| crystal | system | functional | remark | stable charge q for EV ≤ EF ≤ EC of Si [e] |
|---|---|---|---|---|
| regular Hf atom (as a self-trapping site) near the interface of HfO2/SiO2 on Si(001) (model 2) | 0.5 Å into the amorphous SiO2 from interface 2, the first interface of SiO2 with HfO2, at a site bonded to 5 O | TASK | one site in one model; shallow levels aren't counted | 0.00 |